Computed values

At the rev-vdW-DF2 level, the elementary step CH3C(CH3)O* + O* → CH3C(CH2)O* + OH* on Ru(0001) (remark: not checked against measurements) shows a reaction energy E_rxn, non-interacting separate adsorbates of 0.11 eV.
According to scalar-relativistic MP2, an isolated pair of neutral Ne and Lu atoms (lowest electronic state found, relative to the separate atoms) (remark: not checked against measurements) has an interatomic potential at 2.2 Å of 0.805 eV, an interatomic potential at 2.4 Å of 0.544 eV, an interatomic potential at 2.6 Å of 0.305 eV, an interatomic potential at 2.8 Å of 0.263 eV, an interatomic potential at 3 Å of 0.178 eV and an interatomic potential at 3.25 Å of 0.094 eV.
According to HSE06 on r²SCAN+rVV10 geometries, wurtzite AlN with B replacing Al at the 180° domain wall on (21-30) (an IDB* with a kink every 2½ cells, whose step moves those kinks, at +2% biaxial strain across the polar axis, charge 0, one defect per 82 Å² of wall) (remark: not checked against measurements) has an energy barrier for the DW to step through the point defect, easy direction of motion of 0.648 eV, an energy barrier for the DW to step through the point defect, hard direction of motion of 0.652 eV, an overall migration barrier of the domain wall past the defect in the easier direction of 0.973 eV, an overall migration barrier of the domain wall past the defect in the harder direction of 0.974 eV and a barrier to domain-wall motion in the defect-free reference, same wall area of 0.824 eV.
At the LAK on r²SCAN geometries level, a Ga atom (neighbours O at 1.84, 1.87, 1.88 and 1.90 Å; nearest metal Zn at 3.21 Å; 4.65 Å from the defect) at an O vacancy (charge +1; the missing O was bonded to 1 In, 1 Ga and 1 Zn; nearest metals Ga at 1.9 Å, In at 2.1 Å, Zn at 2.7 Å, Zn at 2.8 Å and Zn at 3.4 Å) in low-density amorphous structure of InGaZnO4 at 5.53 grams per cubic centimetre (remark: a learned potential made the glass; it may ionize in a larger cell; this form is never the stable one in HSE06) shows a s-orbital spin population in the atom's PAW sphere of 0.004 electrons, a p-projected spin density integrated over the atomic PAW sphere of 0.003 electrons and a d-projected spin population within the atomic PAW sphere of 0.001 electrons.
At the ωB97M-V//ωB97X-D3(BJ) level, the gas-phase reaction IrClBr⁻ → IrCl⁻ + Br (remark: not checked against measurements; a ground state's spin is unsure) shows a fragmentation energy at 0 K of 4.67 eV.
At the transition-state theory on optB88-vdW//r²SCAN+rVV10 level, MoCl5 adsorbed on a full inhibitor layer of tris(dimethylamino)(methyl)silane (bound by SiMe(NMe2)3 → SiC5H15N2* + C2H6N*; 1.3 per nm²) on bare W(110) (1.48 nm² cell, gas at 10 Pa) (remark: not checked against measurements; the inhibitors move aside, over an unknown barrier; with estimated vibrations) shows a log10 of the equilibrium fractional coverage by the intact molecule at 400 °C, ignoring reactions of 0.0.
At the ωB97M-V//ωB97X-D3(BJ) level, gaseous IrClBr2 (name: dibromochloroiridium) shows a ΔE(triplet → singlet) excluding zero-point energy of 0.21 eV and an electronic energy of the quintet relative to the triplet of 0.35 eV.
At the CCSD(T)//PBE0-D3(BJ) level, the gas-phase reaction ScCl3(C2H4) → ScCl3 + C2H4 (remark: not checked against measurements) shows a bond dissociation energy at 298 K (as an enthalpy) of 84.0 kJ mol⁻¹.
According to DFT (r2SCAN), vulcanite copper(II) telluride (r2SCAN structure, axes a < b < c) (remark: without dispersion, so weakly bound layers or chains may lie too far apart; the lattice has imaginary phonons at 295 K in one or more functionals) has an areal ballistic conductance for transport normal to the (001) plane of 0.0585 ×10¹⁵ S/m², an areal ballistic conductance for transport normal to the (100) plane of 0.604 ×10¹⁵ S/m², an areal ballistic conductance for transport normal to the (010) plane of 0.451 ×10¹⁵ S/m², an areal ballistic conductance for transport normal to the (110) plane of 0.635 ×10¹⁵ S/m², an areal ballistic conductance for transport normal to the (101) plane of 0.553 ×10¹⁵ S/m² and an areal ballistic conductance for transport normal to the (011) plane of 0.398 ×10¹⁵ S/m².
According to PBEsol ΔSCF on r²SCAN+rVV10 geometries, a C atom (bonded to 3 H, and to Si of the surface) of intact adsorbed AlMe3 on surface of dried amorphous SiO2, with exposed Si atoms under strain and 1.4 free OH per square nanometre (coverage 0.69 per nm²) (remark: its lab check passed, but had no case like this; one small patch, and a learned potential made the glass; the surface is metastable, as it has a lower form; partly dissociated, with a bond stretched by over 18%; at best metastable, as a reacted form is lower) has a C 1s core ionization energy (relative to the vacuum level of the surface with no adsorbate, calibrated using one experimental peak) of 290.54 eV.
According to scalar-relativistic r²SCAN, an isolated pair of neutral Co and Re atoms (lowest electronic state found, spin-unrestricted) has a net number of unpaired electrons at 1.3 Å of 2, a net number of unpaired electrons at 1.4 Å of 2, a net number of unpaired electrons at 1.5 Å of 4, a net number of unpaired electrons at 1.6 Å of 4, a net number of unpaired electrons at 1.8 Å of 4 and a net number of unpaired electrons at 2 Å of 6.
At the ωB97M-V//ωB97X-D3(BJ) level, the gas-phase ion-pair formation e⁻ + Al(nBu)Cl2 → AlCl2⁻ + nBu⁺ (rearranged) + e⁻ (remark: not checked against measurements) shows a reaction threshold energy from thermochemistry at 0 K of 8.05 eV.
At the r²SCAN-D4//ωB97X-D3(BJ) level, gaseous La(OH)2 (name: dihydroxolanthanum) (remark: not checked against measurements) shows a VIE of 5.09 eV, an adiabatic ionization energy of 4.94 eV, an electron affinity (vertical) of 0.41 eV, an adiabatic electron affinity of 0.39 eV and a vertical detachment energy (VDE) of the anion of 0.45 eV.
According to PBE0-D3(BJ), the gas-phase reaction InMe2(OiPr) + HF → InMeF(OiPr) + CH4 has an imaginary frequency of the transition state (absolute value) of 953 cm-1, an internuclear distance of the partially broken F-H bond in the activated complex of 1.136 angstrom, an internuclear distance of the partially broken In-C bond in the activated complex of 2.352 angstrom, a d(C-H) of the forming bond in the transition state of 1.448 angstrom and a d(In-F) of the forming bond in the transition state of 2.253 angstrom.
According to DFT (r2SCAN), polar orthorhombic (Pca21) ZrO2 with Ca on 3.12% of the cation sites and compensating vacancies on 1.56% of the O sites ((001) film at -2% biaxial strain, one quasi-random Zr31CaO63 cell) (remark: not checked against measurements) has an εr^S (static, mean) of 24.1, a clamped out-of-plane dielectric constant of the film (static) of 27.5, an ε∞ (mean) of 4.97, an εaa(0) at fixed strain, a being the long axis of 20.4, a κ along b (static, fixed strain) of 24.4 and a static dielectric tensor component ε33 at fixed strain, with 3 along the polar axis c of 27.5.
At the hybrid DFT (HSE06) level, the C_La defect in hexagonal lanthana (space group P-3m1, #164) (in its lowest form at each charge) (remark: not checked against measurements) shows a lowest principal value of the force dipole tensor at defect charge q = +1, Fermi level at the top of the valence band (positive when it dilates the crystal) of -3.0 eV, an intermediate principal double-force moment of the defect (elastic dipole, positive = expansive), charge +1, Fermi level at the top of the valence band of -2.6 eV and a P_max(q = +1, EF = E_VBM), largest eigenvalue of the elastic dipole tensor (positive = expansion) of 7.8 eV.